Crystal  Space group  measured  Method  Theoretical electronic band gap [eV]
monoclinic Mo$_5$O$_{16}$Pa  P2, No. 3  -  DFT-HSE06  1.77
MnAu  P4/mmm  MnAu (phase not stated): band gap = 0 eV (metallic, no gap)  DFT-r2SCAN  0.00